Computed values

[r2SCAN + transition-state theory] H_i in a-In-Ga-Zn-O (In:Ga:Zn = 1:1:4), sample mean (remark: a learned potential made the glass; the activation energy is too high, to judge by measurements): activation energy of diffusion for the defect in the +1 charge state, 100–400 °C = 1.10 eV
[r2SCAN+rVV10] amorphous HfO2 with 6.7×10¹⁴ OH/cm², tetrakis(dimethylamido)hafnium adsorbed on a full inhibitor layer of hexanethiol (bound by HexSH + OH* → C6H13S* + H2O; 4.2 per nm²), less one molecule per cell,, supercell area of 1.19 nm² (remark: not checked against measurements; one patch of a glass that a learned potential made; the reference layer relaxed to a lower form): molecular ΔE_ads (negative for binding) = -0.78 eV
[HSE06-D3(BJ)//r2SCAN+rVV10] H-covered Si(001)-2×1, reaction GaCl3(g) + H* → GaCl2* + HCl(g) (exchange with a surface group; the two bonds swap partners) at a surface Si atom, 2.36 nm² cell (remark: not checked against measurements): adsorption energy prior to reaction, negative for binding = -0.80 eV, reaction energy from separated reactants to separated products = -0.01 eV, reaction energy from separated reactants to adsorbed products, before desorption = -0.41 eV, ΔE_des of the gaseous product = 0.39 eV
[scalar-relativistic r2SCAN] isolated neutral Mg–Co diatomic system, lowest electronic state found, unrestricted calculation: ⟨S^2⟩ at 0.15 Å separation = 0.76, ⟨S^2⟩ at 0.2 Å separation = 0.76, ⟨S^2⟩ at 0.25 Å separation = 0.76, ⟨S^2⟩ at 0.3 Å separation = 0.75, ⟨S^2⟩ at 0.35 Å separation = 0.75, ⟨S^2⟩ at 0.4 Å separation = 0.76
[r2SCAN+rVV10 on rescaled rev-vdW-DF2 geometries] CoSi(100) slab with one I atom substituted at the Si site 0.6 Å below its Co/Si-terminated surface, I shifts off the site during geometry optimization (remark: the same calculation in rev-vdW-DF2 missed its lab check on pure metals; the slab may have a lower magnetic state; the clean slab may be magnetic): reaction energy for substituting I for Si, consuming HI(g) and yielding ½ H2(g) and Si(s) = 0.56 eV
[HSE06 on r2SCAN+rVV10 geometries] Pca2₁ Hf0.5Zr0.5O2 with 6.25% La on cation sites, compensated by vacancies on 1.56% of O sites, (111)-oriented film at -3% epitaxial strain, biaxial, one Hf15Zr15La2O63 special quasirandom structure, uniform switching through the Pbcm phase, oxygen ions passing through the cation planes (remark: not checked against measurements): polarization switching barrier = 141.1 meV per formula unit
[DFT-r2SCAN] amorphous Ga-Zn oxide (Ga:Zn = 2:1), O atom (bonded to 2 Ga and 2 Zn; 2.98 Å from the defect) at interstitial H (charge +1; as a hydroxyl; nearest metals Ga at 2.4 Å, Zn at 2.5 Å, Ga at 2.7 Å, Ga at 2.8 Å and Zn at 2.8 Å) (remark: such values missed their lab check; a learned potential made the glass): electric quadrupole coupling constant C_Q of the O-17 nucleus = 3.64 MHz, EFG tensor asymmetry = 0.52
[DFT-PBEsol] S substituting for Si at the coincidence interface of Pnma NiSi(010) with Ta-terminated WC-type TaN(0001), solute coverage 1 atom per 1.42 nm², 5:19 coincidence cell, 7.4° rotation, TaN strained 3.5% and -3% (remark: the same calculation in r2SCAN missed its lab check; an idealized interface, with no sites tried inside the TaN; the fracture surfaces are metastable; the conductor would break within itself first): Rice-Wang strengthening energy per solute atom (positive = strengthening, negative = embrittling), solute remaining on the NiSi surface = -1.86 eV